LaZnPN (R3m)
functional: BLYP
enthalpy of formation: -0.77 eV/atom